aqueous Si(OH)3-Si(OH)3 (dash indicates the target bond, before onset of attack) was studied in ωB97M-V/SMD//B3LYP-D4, where its WBI of the Si–Si bond to the leaving group equals 0.81, its IAO-derived charge of the silicon center equals 1.48 e, its IAO partial charge of the leaving silicon atom equals 1.48 e, its HOMO level equals -10.017 eV and its lowest unoccupied MO energy (orbital may be spatially diffuse) equals 0.655 eV.

Within r²SCAN, the bound I–vacancy pair, with the vacancy on the Si site, in titanium disilicide (TiSi₂) (No. 63) (minimum-energy Si position, I coordination: 4 Ti + 8 Si) is found to have a lowest of the three local vibrational mode energies of I (host atoms fixed) of 21 meV, an intermediate ħω of the three localized I modes in a rigid host lattice of 22 meV and a vibrational quantum hν of I in a rigid host (stiffest of three modes) of 22 meV.

Within rev-vdW-DF2, the band of the antisymmetric C-H stretch of CH3 bonded to Si (6 modes per cell) at the reacting site before the step O-SiMe3* + SiCl4 → O-SiCl3* + SiMe3Cl (earlier: SiMe3(NMe2) binds at O-H and loses NMe2 as HNMe2) on (101)-oriented alpha-cristobalite SiO₂ with 4.9 Q3 Si-OH surface sites per nm² (in-plane cell area of 1.6 nm²) (remark: such values missed their lab check in r2SCAN+rVV10) is found to have an intensity-weighted average harmonic wavenumber of 3010 cm⁻¹.

Within HSE06, O_i point defect near the interface of a-La₂O₃ on a-SiO₂ (on the a-La₂O₃ side, 1.8 Å from interface 1, bonds to La: 4 at charge +2, 4 at charge -2) (remark: one site in one model; a metastable level; includes a wider rearrangement of the stack; the defect moves or rebonds away from this site; not converged with the cell's size; this method missed its lab check) is found to have a (-1/-2) charge transition level above the a-SiO₂ VBM of 3.20 eV and a trap level (-1/-2) below E_C of a-SiO₂ of 4.27 eV.